{"formula": "TeSe", "sg": "P4/mmm", "xc": "WC", "remark": "doubtful: it includes the strain energy of another functional's geometry", "energy of mixing from Te and Se in the Cmmm structure [meV/atom]": 0.958}
{"formula": "Te5Se3", "sg": "I4/mmm", "xc": "rev-vdW-DF2", "remark": "doubtful: the cell and its end members may not have kept one structure", "energy of mixing from Te and Se in the Cmmm structure [meV/atom]": -26.83}